{"formula": "amorphous SiO2 with 4.1 Si-CH3 groups/nm²", "case": "N atom (in NH; bonded to H, and to C and Si of the surface) of reacted atomic N (turned into CH3N (with CH3 from the slab, on Si)), adsorption density 0.69 nm⁻²", "xc": "r2SCAN+rVV10", "remark": "one small patch, and a learned potential made the glass; other products may be lower", "bond length N-H [Å]": 1.01, "bond length N-C (to the surface) [Å]": 1.39, "bond length N-Si (to the surface) [Å]": 1.71, "height above the adsorbate-free surface's top heavy atom [Å]": -0.5}
{"formula": "OH- and NH-covered beta-phase Si3N4(0001) (6.0 and 6.0 per nm², respectively)", "case": "N atom (in C12H33HfN4; bonded to H, 2 C and Hf) of reacted Hf(NEtMe)4 (turned into C12H33HfN4 (with H from the slab, on O)), adsorption density 0.67 nm⁻²", "xc": "r2SCAN+rVV10", "remark": "the surface is metastable, as it has a lower form; other products may be lower", "bond length N-H [Å]": 1.02, "shortest bond length N-C [Å]": 1.48, "longest bond length N-C [Å]": 1.49, "bond length N-Hf [Å]": 2.40, "height above the adsorbate-free surface's top heavy atom [Å]": 1.8}